D022 Ni3Nb / r2SCAN (remark: doubtful: it includes the strain energy of another functional's geometry) / energy of formation -0.28 eV/atom; vs measured: Ni3Nb (δ): formation enthalpy -130 kJ/mol
TaTcIrAl (P42/mmc) / PET-OMAD-S (machine-learned potential) / energy of formation -0.63 eV/atom
Y2CI2 (P-3m1) / SevenNet-l3i5+D3(BJ) (machine-learned potential) / energy of formation -1.22 eV/atom
Mg4YLaCa2Si4 (C2/m) / HSE06 / energy of formation -0.44 eV/atom
Cu2Se3 (Immm) / AM05 (remark: doubtful: it includes the strain energy of another functional's geometry) / energy of formation 0.06 eV/atom
AgAu4Pd (F-43m) / MS-B86bl (remark: doubtful: it includes the strain energy of another functional's geometry) / energy of formation 0.11 eV/atom
CeNiAlGa3 (Cmcm) / MS1 (remark: doubtful: it includes the strain energy of another functional's geometry) / energy of formation -0.57 eV/atom
CaPbTi2O6 (P4mm) / optB88-vdW / energy of formation -3.08 eV/atom
SrGeSe2 (Pmc2_1) / PET-OMat-S (machine-learned potential) / energy of formation -1.13 eV/atom
C22H32S4 (P-1) / PBEsol+D3(BJ) (remark: doubtful: it includes the strain energy of another functional's geometry) / energy of formation -0.10 eV/atom
NbTiSr2O6 (I4/m) / PBEsol / energy of formation -3.11 eV/atom
ZrHf2Se4Te2 (C2/m) / r2SCAN+D3(BJ) / energy of formation -1.37 eV/atom
CuNi4Pt5 (P4/mmm) / r2SCAN+rVV10 (remark: doubtful: it includes the strain energy of another functional's geometry) / energy of formation -0.14 eV/atom
Pd2B (I4/mcm) / PET-MAD-S 1.6 (machine-learned potential) / energy of formation -0.11 eV/atom
Ni2NpSi2 (I4/mmm) / LDA (remark: doubtful: it includes the strain energy of another functional's geometry) / energy of formation -0.45 eV/atom
TaMo3Ir2Co2 (Fmm2) / HSE06 / energy of formation -0.02 eV/atom
Pb4Hg2Se5Te (P-3m1) / LDA / energy of formation -0.38 eV/atom
Ru3Zr3Ge2Si (P-62m) / PBEsol / energy of formation -0.92 eV/atom
PdNiCo2Fe (P-1), P-1 ordering, 60% unlike pairs / r2SCAN (remark: doubtful: it includes the strain energy of another functional's geometry) / energy of formation 0.03 eV/atom
HgCdSeTe (R3m) / r2SCAN+rVV10 / energy of formation -0.37 eV/atom
SnCd2Pb2Se5 (R-3m), R-3m ordering, 25% unlike pairs / r2SCAN / energy of formation -0.60 eV/atom
Hf4Ag3PdCu4 (Cmmm) / rev-vdW-DF2 (remark: doubtful: it includes the strain energy of another functional's geometry) / energy of formation -0.19 eV/atom
Ir6NbHf2Sc3 (Cmmm) / LDA+SOC / energy of formation -0.86 eV/atom
Hg4La2Ba (Immm) / r2SCAN / energy of formation -0.56 eV/atom
C8H6I2N2 (Pca2_1) / rVV10 / energy of formation -0.07 eV/atom
Sb4N6Se (Pnnm) / r2SCAN / energy of formation 0.88 eV/atom
Co8V3Ti (P-4m2) / r2SCAN / energy of formation -0.06 eV/atom
Al3Co2 (I4/mmm) / TM / energy of formation -0.50 eV/atom
Pd2Ni (Pnma), spins ferromagnetic / r2SCAN / energy of formation 0.01 eV/atom
GaCo2Ir2Mn2Si (P-4m2) / r2SCAN / energy of formation -0.51 eV/atom
Mo2STe3 (Pm) / HSE06 (remark: doubtful: it includes the strain energy of another functional's geometry) / energy of formation -0.45 eV/atom
Ga2AsPO6 (R3m) / PBEsol / energy of formation -1.59 eV/atom